First-principles data

| crystal | symmetry | case | functional | remark | E_f [eV] |
|---|---|---|---|---|---|
| orthorhombic PtCuAl6 | #47 | neutral aluminum monovacancy (V(Al)) (site 2 of 3), vs. pure elements, 32 atoms/cell | HSE06 | doubtful: it includes the strain energy of another functional's geometry | 1.13 |
| tetragonal NbWGeSi3 | #99 | neutral antisite silicon on the niobium sublattice (Si(Nb)), vs. pure elements, 24 atoms/cell | PBEsol | - | 4.22 |
| Ti4Zn | I4/mmm | neutral Ti vacancy (next to 12 Ti), 25-atom cell, Ti-rich | r2SCAN | - | 2.39 |
| Pt2BiSe3 | R-3m | neutral Bi vacancy, 48-atom cell, from the pure elements | HSE06+D3(BJ) | doubtful: it includes the strain energy of another functional's geometry | 0.42 |
| Cs2MnSe2 | Ibam | neutral F interstitial, 30-atom cell, from the pure elements | r2SCAN+rVV10 | not the ground state; doubtful: it includes the strain energy of another functional's geometry | -2.94 |
| orthorhombic PdCuSn4 | #69 | neutral antisite tin on the palladium sublattice (Sn(Pd)), vs. pure elements, 24 atoms/cell | r2SCAN+SOC | doubtful: it includes the strain energy of another functional's geometry | 2.45 |
| rhombohedral Tl2MnGeCl6 | #148 | neutral antisite germanium on the thallium sublattice (Ge(Tl)), vs. pure elements, 30 atoms/cell | HSE06 | not the ground state; doubtful: it includes the strain energy of another functional's geometry | 2.98 |
| hexagonal Ti2VC | #194 | neutral carbon monovacancy (v(C)), vs. pure elements, 32 atoms/cell | PET-MAD-S 1.6 (machine-learned potential) | - | 2.29 |
| trigonal SrHfB2C2 | #164 | neutral carbon monovacancy (V(C)), vs. pure elements, 24 atoms/cell | LAK | doubtful: it includes the strain energy of another functional's geometry | 3.10 |
| orthorhombic Ba2Zn4Ga3Ge | #21 | neutral antisite germanium on the gallium sublattice (Ge(Ga)) (5-fold site), vs. pure elements, 30 atoms/cell | r2SCAN | - | -0.34 |
| tetragonal Ta2WCo9 | #123 | neutral tungsten monovacancy (V(W)), vs. pure elements, 48 atoms/cell | r2SCAN | - | 3.42 |
| monoclinic Bi2Sb2Se3Te3 | #12 | neutral antisite bismuth on the selenium sublattice (Bi(Se)) (6-fold site), vs. pure elements, 30 atoms/cell | r2SCAN+D3(BJ)-ATM | - | 1.72 |
| tetragonal TiPd5Sb | #123 | neutral palladium monovacancy (V(Pd)) (10-fold site), vs. pure elements, 28 atoms/cell | PBEsol | - | 1.61 |
| monoclinic Ta3Si5C8 | #6 | neutral silicon monovacancy (V(Si)) (site 4 of 5), vs. pure elements, 32 atoms/cell | PBEsol | - | 2.35 |
| tetragonal LiZn2AlO4 | #121 | neutral zinc monovacancy (V(Zn)), vs. pure elements, 40 atoms/cell | OFR2 | doubtful: it includes the strain energy of another functional's geometry | 6.10 |
| orthorhombic In6P2AsSb3 | #25 | neutral antisite arsenic on the phosphorus sublattice (As(P)) (site 2 of 2), vs. pure elements, 24 atoms/cell | HSE06 | doubtful: it includes the strain energy of another functional's geometry | -0.16 |
| Ba2AgIn3Sn4 | P-4m2 | neutral In vacancy (4-fold site), 30-atom cell, from the pure elements | PBEsol | - | -0.10 |
| trigonal Ir3RhAl6 | #156 | neutral iridium monovacancy (V(Ir)) (site 2 of 3), vs. pure elements, 30 atoms/cell | vdW-DF2 | - | 1.43 |
| tetragonal RhPdCu6 | #123 | neutral antisite rhodium on the palladium sublattice (Rh(Pd)), vs. pure elements, 32 atoms/cell | SG4 | doubtful: it includes the strain energy of another functional's geometry | 0.65 |
| tetragonal TlCuSe | #129 | neutral selenium monovacancy (V(Se)), vs. pure elements, 24 atoms/cell | PET-MAD-S 1.6 (machine-learned potential) | doubtful: it includes the strain energy of another functional's geometry | 1.93 |
| triclinic In4Ga2PAs5 | #1 | neutral indium monovacancy (V(In)) (site 1 of 4), vs. pure elements, 36 atoms/cell | HSE06 | doubtful: it includes the strain energy of another functional's geometry | 4.09 |
| YPd2Si | P63/mmc | neutral Si vacancy, 32-atom cell, from the pure elements | r2SCAN | - | 2.39 |
| Y2Pd6P3 | P31m | neutral P-on-Pd antisite (10-fold site), 33-atom cell, from the pure elements | LDA | doubtful: it includes the strain energy of another functional's geometry | 0.44 |
| orthorhombic Ag14GaSn | #38 | neutral silver monovacancy (V(Ag)) (site 7 of 7), vs. pure elements, 32 atoms/cell | vdW-DF-cx | doubtful: it includes the strain energy of another functional's geometry | 1.04 |